We ran HSE06 on an O vacancy near the interface, SiO<sub>2</sub> on Si<sub>3</sub>N<sub>4</sub> (2.7 Å into the amorphous SiO2 from interface 1, at a site bonded to 2 Si) (remark: one site in one model; this method missed its lab check; includes rebonding) and found that its vertical charge transition level above the VBM of amorphous Si<sub>3</sub>N<sub>4</sub> (charge -1 → 0) is 2.14 eV, its reorganization energy in the final charge state, q = -1 → 0 is 1.62 eV and its 1D configuration coordinate offset ΔQ, charge states 0/-1 is 8.8 amu^½ Å.